1. MoSi2(110) surface step CH3OH(a) → CH3O(a) + H(a) (tetragonal phase, Mo/Si-terminated): RPBE//rev-vdW-DF2 (remark: not checked against measurements) reaction energy (each species adsorbed separately) -0.24 eV
2. reaction Ti(N(CH3)2)CpN* → Ti(N(CH3)2)(Cp)* + N* on N/Ti-terminated TiN(100): RPBE//rev-vdW-DF2 (remark: this method puts whole depositions too far uphill) reaction energy (each species adsorbed separately) 2.56 eV
3. reaction SiH3SiH2* → SiH3* + SiH2* on Ni-terminated δ-Ni2Si(100) (axes b < a < c) precovered with 13.4 Si per nm², surface cell area 1.05 nm²: r²SCAN+rVV10//rev-vdW-DF2 (remark: not checked against measurements; the surface itself rearranges) reaction energy (each species adsorbed separately) -0.55 eV
4. otherwise adsorbate-free Si(001)-(2×1), reaction AlCl2* → AlCl* + Cl* (decomposition of an adsorbed fragment; the group's Cl moves to a surface Si atom that is three or more bonds from its site) at neighbouring atoms of two dimers in one row (Si-AlCl2 and Si-Cl), 2.36 nm² supercell: rev-vdW-DF2//r²SCAN+rVV10 (remark: not checked against measurements; the surface rearranged as it relaxed) reaction energy 0.15 eV, reaction energy (to the product, at the best site found) -0.09 eV
5. CH3N(C)CH2CNCH(a) → CH3N(C)CH2CNC(a) + H(a) on the Co(0001) facet: RPBE//rev-vdW-DF2 (remark: not checked against measurements) reaction energy (each species adsorbed separately) -0.24 eV
6. H transfer to the surface (CH2C* → CHC* + H*) on the Al-terminated Al3Ti(110) slab with a preadsorbed C layer of 10.7 atoms nm⁻², surface cell area 1.4 nm²: r²SCAN+rVV10//rev-vdW-DF2 (remark: not checked against measurements; the surface itself rearranges; the layer rearranges into a lower form than its reference; the layer rearranges into a higher form than its reference, and a lower one may exist; the layer has a lower arrangement that the search missed; may include a further rebuilding of the surface) reaction energy (each species adsorbed separately) -0.32 eV
7. reaction Si3H8* → SiH3SiHSiH3* + H* on Si-terminated Mo3Si(110) precovered with 3.7 PF3 per nm², surface cell area 1.35 nm²: r²SCAN+rVV10//rev-vdW-DF2 (remark: not checked against measurements; the layer rearranges into a higher form than its reference, and a lower one may exist) reaction energy (each species adsorbed separately) -0.04 eV
8. reaction Ti(CH3)2Cp2* → Ti(CH2)(CH3)Cp2* + H* on Si/Ti-terminated C54-TiSi2(131) (axes a < b < c): r²SCAN+rVV10//rev-vdW-DF2 (remark: this method puts whole depositions too far uphill; an adsorbate's ring lies on the surface, and has nearly left its metal) reaction energy (each species adsorbed separately) 0.02 eV
9. step Ir(C8H12)* + O* → Ir* + cyclo-CH(O)CH2CH2CHCHCH2CH2CH* on Ir(100), cod: 1,5-cyclooctadiene: rev-vdW-DF2 (remark: this method puts whole depositions too far uphill) reaction energy (each species adsorbed separately) 1.00 eV
10. surface reaction CH3Cl_ads → CH3_ads + Cl_ads on RuAl(110), Al/Ru termination: r²SCAN+rVV10//rev-vdW-DF2 (remark: not checked against measurements; the slab's lower magnetic state isn't used) reaction energy (each species adsorbed separately) -1.52 eV
11. dissociation of adsorbed H2 into 2 adsorbed H on Co/Si-terminated CoSi(100) precovered with H at 17.9 atoms/nm², surface cell area 1.17 nm²: optB88-vdW//rev-vdW-DF2 (remark: not checked against measurements) reaction energy (each species adsorbed separately) 0.14 eV
12. surface reaction H2O(ads) + F(ads) → HF(ads) + OH(ads) on Rh(100): optB88-vdW//rev-vdW-DF2 (remark: not checked against measurements) reaction energy (each species adsorbed separately) 0.17 eV
13. Ge(111), with one F on each top Ge atom, etch step (*Ge)2GeF2 + Cl(g) → (*Ge)GeClF2 + *Ge• (Cl• breaking the Ge-Ge back bond; once the site has reacted with 1 F2), 1.25 nm² cell: rev-vdW-DF2//r²SCAN+rVV10 (remark: not checked against measurements; an adsorbed atom starts beneath the surface; the path was followed in a higher electronic state; without the halogen atom's spin-orbit coupling) reaction energy (from the separated reactants to the product) -2.05 eV
14. reaction Ir(Me-amd)(CO)* → Ir(Me-amd)* + CO* on Si-terminated IrSi(011) (axes b < a < c) precovered with 15.3 Si per nm², 1.57 nm² cell, Me-amd: N,N'-dimethylacetamidinate: RPBE//rev-vdW-DF2 (remark: this method puts whole depositions too far uphill; the surface itself rearranges; the layer rearranges into a higher form than its reference, and a lower one may exist; the layer is metastable) reaction energy (each species adsorbed separately) 0.49 eV
15. non-crystalline GeSe, reaction Ge-Ge + NH3 → Ge-NH2 + H-Ge of one molecule with one Ge-Ge bond, at one 2.5 Å bond picked for a low transition state, with the attacked Ge bonded to 4 Ge, and the leaving Ge to 3 Se and 1 Ge at angles of 92°, 93° and 148° to the bond: PBE0-D3(BJ) on r²SCAN+rVV10 geometries (remark: the same calculation in r2SCAN+rVV10 missed its lab check on reaction energies; a learned potential made the glass; other bonds change too) reaction energy (from the free gas and the empty glass, negative if favourable) 0.51 eV
16. surface reaction SiH2Cl2* → SiH2Cl* + Cl* over PtSi(011), Si-terminated, axes b < a < c, with a preadsorbed F density of 5.1 per nm², surface cell area 1.58 nm²: optB88-vdW//rev-vdW-DF2 (remark: not checked against measurements; the surface itself rearranges; the layer rearranges into a higher form than its reference, and a lower one may exist) reaction energy (each species adsorbed separately) 0.79 eV
17. Hf(CH3)* → Hf* + CH3* on the Si-terminated HfSi(210) surface (b < c < a setting): r²SCAN+rVV10//rev-vdW-DF2 (remark: this method puts whole depositions too far uphill) reaction energy (each species adsorbed separately) 1.22 eV
18. surface step HCOOH* → HCO* + OH* on Mo (321) precovered by 2.4 (Cp) per nm², surface cell area 1.67 nm²: rev-vdW-DF2 (remark: not checked against measurements; the layer rearranges into a lower form than its reference; the layer has a lower arrangement that the search missed) reaction energy (each species adsorbed separately) -1.60 eV
19. non-crystalline GeSe2, reaction Ge-Se + HBr → Ge-Br + H-Se of one molecule with one Ge-Se bond, at one 2.51 Å bond picked as typical, with the attacked Ge bonded to 3 Se and 1 Ge, and the leaving Se to 3 Ge at angles of 105° and 111° to the bond: r²SCAN+rVV10 (remark: this method missed its lab check on reaction energies; a learned potential made the glass) reaction energy (from the free gas and the empty glass, negative if favourable) 0.05 eV
20. organosilicate glass (SiCOH) with one methyl group to three Si (modelled as Si30C10O55H30), reaction Si-CH3 + H2S → Si-SH + CH4 of one molecule with one Si-CH3 bond, lowest found in a search over such bonds: rev-vdW-DF2 on r²SCAN+rVV10 geometries (remark: the same calculation in r2SCAN+rVV10 missed its lab check on reaction energies; the glass is a bond-switching model) reaction energy (from the free gas and the empty glass, with the by-product removed to the gas, negative if favourable) -0.64 eV
21. HCHO* → HCO* + H* step on a θ-CuAl2(101) slab with mixed Al/Cu termination: r²SCAN+rVV10//rev-vdW-DF2 (remark: not checked against measurements; the surface itself rearranges) reaction energy (each species adsorbed separately) 0.35 eV
22. adsorbate-free Ta(110), reaction Si2H6 → SiH3* + SiH3* (dissociative adsorption), 1.23 nm² surface cell: rev-vdW-DF2//r²SCAN+rVV10 (remark: not checked against measurements) reaction energy (from the separated reactants to the product, at the best site found) -3.82 eV
23. hydroxylated anatase TiO2(001) with 4.7 terminal OH/nm², reaction O-H* + TiCp(NMe2)3 → O-Ti(NMe2)3* + CpH (first ligand exchange), 1.28 nm² surface cell: RPBE//r²SCAN+rVV10 (remark: not checked against measurements) reaction energy (from the separated reactants to the separated products) -0.17 eV, reaction energy (from the separated reactants to the separated products, at the best site found) -0.51 eV
24. HCOOH(ad) → CHOH(ad) + O(ad) on Cp/Ru(0001) (Cp precoverage 1.9 × 10¹⁴ cm⁻²), surface cell area 1.59 nm²: rev-vdW-DF2 (remark: not checked against measurements; an adsorbed state may be short-lived) reaction energy (each species adsorbed separately) -0.60 eV